Simulation summary

HSE06 predicts that Rb2MgGeTe4 in I-42m, tetragonal has a computed minimum vertical gap between the valence and conduction bands of 1.66 eV, a computed band gap in the presence of spin-orbit coupling of 1.26 eV and a computed min. direct gap (incl. SOC) of 1.64 eV.
HSE06 gives strontium tellurite in P21/c, monoclinic a computed minimum vertical gap between the valence and conduction bands of 5.11 eV, a computed band gap in the presence of spin-orbit coupling of 4.97 eV and a computed min. direct gap (incl. SOC) of 5.09 eV.